Calculated properties

baddeleyite (zirconia), iridium replacing zirconium (Ir_Zr), in the q = -1 charge state | DFT (r2SCAN) | net atomic charge from Bader analysis for one Zr atom 3.9 Å from the center of the defect 2.63 e | net atomic charge from Bader analysis for one O atom 5.4 Å from the center of the defect -1.29 e | net atomic charge from Bader analysis for one O atom 5.5 Å from the center of the defect -1.31 e